{"formula": "AlN(10-10) terminated by one F per surface Al atom and one H per surface N atom", "case": "recoil ejection of F from the surface, single trajectory, topmost F bonded to 1 surface Al atom and given 7.99 eV of kinetic energy along the outward normal, 0.93 nm² supercell, T = 0 K", "xc": "r2SCAN molecular dynamics", "height gained by the fluorine atom after 6.2 fs [Å]": 0.54, "height gained by the fluorine atom after 13.44 fs [Å]": 1.07, "height gained by the fluorine atom after 20.64 fs [Å]": 1.50, "height gained by the fluorine atom after 31.14 fs [Å]": 2.02, "height gained by the fluorine atom after 44.64 fs [Å]": 2.54, "height gained by the fluorine atom after 59.64 fs [Å]": 3.04}
{"formula": "pristine Ru(0001) after an uptake of 4.0 F atoms nm⁻²", "case": "recoil ejection of F from the surface, one trajectory with 4.32 eV imparted along the outward normal to F lying 0.01 Å below the uppermost atom and held to the surface by 3 F-Ru bonds, 0.76 nm² surface cell at 0 K", "xc": "r2SCAN molecular dynamics", "remark": "the fragment may still share charge with the slab where its flight was stopped", "height gained by the fluorine atom after 8.33 fs [Å]": 0.53, "height gained by the fluorine atom after 18.15 fs [Å]": 1.06, "height gained by the fluorine atom after 28.22 fs [Å]": 1.50, "height gained by the fluorine atom after 43.21 fs [Å]": 2.03, "height gained by the fluorine atom after 60.78 fs [Å]": 2.57}